[r2SCAN] Rh2PdCuO6 (Cmmm): theoretical band gap = 0.00 eV
[GW (G0W0@r2SCAN)] gallium(III) selenide (I4_1md): theoretical band gap = 3.33 eV [experiment: Ga2Se3 (phase not stated): band gap 2.0 eV]